Calculated properties

When the barium yttrium oxide BaY2O2 (I4/mmm) is calculated with PBEsol, the min. optical phonon freq. at Γ (imag. as negative) is 34.21 cm^-1.

When intermetallic MoAl2 (Cmcm) is calculated with r2SCAN, the length of lattice vector a is 3.689 Å, the lattice constant b is 13.29 Å, the c is 3.676 Å, the density ρ is 5.526 g/cc and the mean NN distance is 2.619 Å.